hybrid DFT (HSE06) run on monoclinic HfO2, In_Hf–Li_i complex, charge -1, spin 1/2, about C1 symmetry (remark: this charge is never the stable one) finished: N↑ − N↓ summed over all Hf atoms = 0.63 electrons, N↑ − N↓ summed over all In atoms = 0.00 electrons, N↑ − N↓ summed over all Li atoms = 0.01 electrons, N↑ − N↓ summed over all O atoms = 0.35 electrons